| formula | system | method | remark | result |
|---|---|---|---|---|
| clean Cu(111) | ordered monolayer of the sulfonic acid C18H38O3S (R-SO3H → RSO3* + ½ H2, R = octadecyl), 3.64 molecules/nm², 1 per cell | rev-vdW-DF2 | this kind of calculation missed its lab check; such changes were mostly too negative | work function change upon coating 0.02 eV |
| adsorbate-free Cu2O(111) | ordered monolayer of the carboxylic acid C7H6O2 (R-COOH → RCOO* + H*, R = phenyl, H* on a surface anion), 4.84 molecules/nm², 3 per cell | BEEF-vdW on rev-vdW-DF2 geometries | this kind of calculation missed its lab check; such changes were mostly too negative; a non-stoichiometric surface may be more stable; not every molecule is bonded to the surface; protons moved, so the layer isn't quite the equation's product; includes a rearrangement of the surface | work function shift ΔΦ on coating (vacuum-level step, excluding band bending) -1.59 eV |